First-principles data

r2SCAN+rVV10 gives WMo$_3$Se$_4$S$_4$ (space group P3m1) a mean Bader charge on tungsten atoms of 1.15 e, a mean Bader charge on molybdenum atoms of 1.23 e, a mean Bader charge on selenium atoms of -0.54 e and a mean Bader charge on sulfur atoms of -0.67 e.